Calculated properties

orthorhombic FeCu$_{2}$RbO$_{3}$ [Pnma, No. 62] was studied in r2SCAN, where its maximum local spin moment equals 3.620 μB.

rhombohedral ZrAl$_{2}$PbO$_{6}$ [R32, No. 155] (constrained to the BaAl$_{2}$ZrO$_{6}$ lattice) was studied in PBE, where its computed smallest direct gap equals 2.918 eV.